Within rev-vdW-DF2, the band of the symmetric C-H stretch of CH3 bonded to C (mixed with the antisymmetric C-H stretch of CH3 bonded to N; one mode per cell) at the reacting site after the step O-H* + (O)2Hf(NEtMe)2* → (O)3Hf(NEtMe)* + HNEtMe (earlier: Hf(NEtMe)4 binds at O-H and loses NEtMe as HNEtMe, then the grafted group loses NEtMe as HNEtMe to another O-H) on amorphous SiO2 with 4.1 OH per nm² (1.5 nm² cell) (remark: one small patch, and a learned potential made the glass; the product may have lower forms) is found to have an average length of the stretching bonds of 1.101 Å.
Within rev-vdW-DF2//r²SCAN+rVV10, GeH4 adsorbed on hydroxylated rutile SnO2(110), with 4.7 terminal OH and 4.7 bridging OH per nm² (coverage 0.78 per nm², intact) (remark: not checked against measurements; depends on the slab's thickness) is found to have an adsorption energy (negative if bound) of -0.20 eV.
an AgLaP₂Se₆ monolayer with the CuInP₂S₆ prototype structure (relaxed from a polar start, dipole pointing down) was studied in r²SCAN+rVV10 (remark: this method missed its lab check; another form is lower than the polar one), where its Δz of the mobile cation above the central plane equals 0.735 Å.
The reaction OH* + MeOH → OMe* + H2O (surface group's replacement) on OH-functionalized amorphous InGaZnO₄ (6.9 groups/nm²) (slab area 1.16 nm² per cell) was studied in r²SCAN+rVV10 (remark: not checked against measurements; one patch of a glass that a learned potential made), where its ΔE_ads of the pre-reaction complex (negative when bound) equals -1.05 eV, its energy of reaction ΔEr (reactants and products both separated) equals 0.04 eV, its overall reaction energy at the most favourable site found (isolated reactants → isolated products) equals -0.04 eV, its ΔE (separated reactants → adsorbed products, before desorption) equals -0.82 eV and its ΔE for desorption of the volatile product equals 0.85 eV.
Within transition-state theory with Eckart tunneling on PBE0-D3(BJ)//ωB97X-D3(BJ), the gas-phase protolysis SnHCl3 + H2 → SnH2Cl2 + HCl (remark: the same calculation in ωB97M-V missed its lab check on rates) is found to have a decadic logarithm of the reaction rate constant in cm³ per molecule per second at 100 °C in the high-pressure limit of -35.1, a decadic logarithm of the reaction rate constant in cm³ per molecule per second at 200 °C in the high-pressure limit of -30.1, a decadic logarithm of the reaction rate constant in cm³ per molecule per second at 300 °C in the high-pressure limit of -26.8 and a decadic logarithm of the reaction rate constant in cm³ per molecule per second at 400 °C in the high-pressure limit of -24.5.
B trapped at a vacancy of Ru in RuO2 [P42/mnm] (B next to 3 O) was studied in r²SCAN+rVV10 on rescaled r²SCAN geometries (remark: not checked against measurements; run without spin, though r2SCAN would give the crystal moments), where its interstitial B–vacancy binding energy without zero-point correction (positive = attractive) equals 3.02 eV and its zero-point-corrected vacancy binding energy E_bind of interstitial B (ZPE from r2SCAN, positive when binding is favorable) equals 3.01 eV.
Within r2SCAN, an In atom (bonded to 4 O; 3.05 Å from the defect) at an O vacancy holding two H (charge +2; as one H on metal and a hydroxyl; the missing O was bonded to 4 In; nearest metals In at 1.9 Å, In at 2.0 Å, In at 2.4 Å, In at 2.6 Å and In at 3.3 Å) in amorphous In-Zn oxide (In:Zn = 2:1) (remark: not checked against measurements; a learned potential made the glass; includes a lasting rearrangement of the glass; without the cell's charged background, about 0.2 eV higher per unit of positive charge; with the core hole its sign may differ) is found to have an In 1s binding energy shift in the initial-state approximation, relative to the In mean in the pristine film of 0.72 eV and an In 1s binding energy shift in the initial-state approximation, relative to the same atom without the defect of 0.07 eV.
SiH₂I₂ on the Si-terminated tetragonal WSi₂(112) surface at an initial O coverage of 12.9 atoms/nm² (cell cross-section 1.24 nm^2) was studied in RPBE//rev-vdW-DF2 (remark: the same calculation in rev-vdW-DF2 missed its lab check on clean surfaces; the surface itself rearranges; it may split as it lands; may include a further rebuilding of the surface), where its adsorption energy E_ads (negative = bound) equals 0.32 eV.
Within PW6B95-D3(BJ)//ωB97X-D3(BJ), the reactant complex of the gas-phase protolysis CoCl2 + CH3OH → Co(CH3O)Cl + HCl (quartet) (remark: not checked against measurements) is found to have a relative enthalpy at 298 K (vs. separated reactants) of -85.5 kJ/mol.
Within rev-vdW-DF2, the band of the symmetric N-C stretch of CH3 bonded to N (one mode per cell) at the reacting site after the step SiMe3(NMe2) → SiMe3* + NMe2* on (1̄11)-oriented monoclinic HfO₂ with a bare surface (supercell cross-section 1.3 nm²) (remark: the product may have lower forms) is found to have an average length of the stretching bonds of 1.482 Å.
Within rev-vdW-DF2, the CO₂* → CO* + O* step on NiSi₂(111) with Si termination and 7.8 CO per nm² preadsorbed (cell cross-section 1.15 nm^2) (remark: the layer has a lower arrangement that the search missed; the barrier may be too high, as the path starts above the reactants' lowest state; the surface itself rearranges; the layer rearranges into a higher form than its reference, and a lower one may exist; the layer is metastable) is found to have a stretched C-O bond length in the TS geometry (bond breaking) of 1.85 Å, an imaginary frequency of the transition state (magnitude, rigid slab) of 124 cm^-1, a net charge on the adsorbate at the saddle point (Bader partitioning) of -1.52 e and a ΔZPE‡ (forward) of -0.05 eV.
A complex of a H interstitial defect and a substitutional Mg impurity at the Al site in theta-alumina (charge -1, spin 1/2, on the Al site with 6 O at a mean 1.93 Å, about C1 symmetry, nucleus: O with 3 Al at 1.77 to 1.87 Å, 2.26 Å from the atom with the most spin) was studied in HSE06 (remark: this charge is never the stable one), where its isotropic hyperfine parameter a for ¹⁷O equals -33.5 MHz, its ¹⁷O anisotropic hfi parameter (A∥ − a)/2 equals -5.57 MHz, its ¹⁷O nuclear quadrupole coupling e²Qq/h equals 3.06 MHz, its η equals 0.12, its Voronoi atomic spin population ρ equals 0.032 electrons and its atomic s spin population ρs (PAW sphere) equals 0.004 electrons.
subsurface interstitial O under the Pd(111) surface (the most weakly bound atom of an adsorbed layer of 15.1 O atoms/nm² (9 per cell), with the others left on the surface, most stable site 2.15 to 4.3 Å deep) was studied in RPBE on rescaled rev-vdW-DF2 geometries (remark: the same calculation in rev-vdW-DF2 missed its lab check on pure metals; metastable, as a structure with a displaced host atom lies over 1 eV lower; reference state: metastable, as a structure with a displaced host atom lies over 1 eV lower), where its E_rel with respect to O_ads equals -0.57 eV.
Within ωB97X-D3(BJ), the gas-phase abstraction Mo((CH3)3CN)2Cl2 + CH3 → Mo((CH3)3CN)2Cl + CH3Cl is found to have a d(Mo-Cl) for the reacting bond of reactant 1 of 2.29 Å, a MBO(Mo–Cl) for the reacting bond in the first reactant of 0.93 and a Mo partial charge in the first reactant (Hirshfeld scheme) of 0.70 e.
Within ωB97M-V/SMD//B3LYP-D4, the aqueous cleavage of the Si-N bond of Si(NHSiH3)(NH2)2-NH2 (a cluster model of silicon nitride) by H2PO4⁻ (3 further explicit waters, etchant at 1 mol/L, associative path) (remark: this method missed its lab check; ωB97M-V's Si-N barriers are far below those from measured etch rates) is found to have a Gibbs free energy of activation ΔG‡ at 25 °C for the greatest climb from the reactants or any previously reached minimum of 29.0 kJ/mol, a log10(k_Eyring/s⁻¹) per bond at 25 °C with 1 mol/L etchant of 7.7 and a log10 k_Eyring (second order, per bond, k in L mol⁻¹ s⁻¹, dilute limit, 25 °C) of 7.7.
A complex of an O vacancy defect and a substitutional Hf impurity at the Y site in cubic yttrium oxide [Ia3̄] (charge 0, spin 1/2, on the Y site with 6 O at a mean 2.28 Å, about C1 symmetry, nucleus: O with 4 Y at 2.24 to 2.31 Å, 4.46 Å from the atom with the most spin) was studied in PBEsol on HSE06 geometries, where its isotropic hyperfine parameter a for ¹⁷O equals -5.80 MHz, its ¹⁷O anisotropic hfi parameter (A∥ − a)/2 equals -1.61 MHz, its ¹⁷O nuclear quadrupole coupling e²Qq/h equals -0.77 MHz and its Voronoi atomic spin population ρ equals 0.035 electrons.